| Formula | Space group | Theory | Result |
|---|---|---|---|
| Ca<sub>2</sub>CoPtO<sub>6</sub> | P-1, No. 2 | r²SCAN+U | electric field gradient V<sub>zz</sub> at Ca -3.04 ×10²¹ V/m²; asymmetry parameter η of the Ca EFG tensor 0.39; Ca NQCC (absolute value) 3.00 MHz; max. NQR freq. (Ca) 0.633 MHz; electric field gradient V<sub>zz</sub> at Co 15.5 ×10²¹ V/m²; asymmetry parameter η of the Co EFG tensor 0.04 |
| Gd<sub>2</sub>ReB<sub>6</sub> | Pbam, No. 55 | r2SCAN | electric field gradient V<sub>zz</sub> at Re 8.83 ×10²¹ V/m²; asymmetry parameter η of the Re EFG tensor 0.32; Re NQCC (absolute value) 414 MHz; max. NQR freq. (Re) 122 MHz |
| CsTlCaF6 | Imma | r2SCAN | electric field gradient V<sub>zz</sub> at Cs -3.99 ×10²¹ V/m²; asymmetry parameter η of the Cs EFG tensor 0.64; Cs NQCC (absolute value) 0.331 MHz; max. NQR freq. (Cs) 0.068 MHz; electric field gradient V<sub>zz</sub> at Tl 12.8 ×10²¹ V/m²; asymmetry parameter η of the Tl EFG tensor 0.76 |
| Hf<sub>2</sub>Ni<sub>4</sub>ZnIn | P-3m1, No. 164 | r2SCAN | electric field gradient V<sub>zz</sub> at Hf -11.1 ×10²¹ V/m²; asymmetry parameter η of the Hf EFG tensor 0.00; Hf NQCC (absolute value) 907 MHz; max. NQR freq. (Hf) 194 MHz; electric field gradient V<sub>zz</sub> at Zn 7.94 ×10²¹ V/m²; asymmetry parameter η of the Zn EFG tensor 0.00 |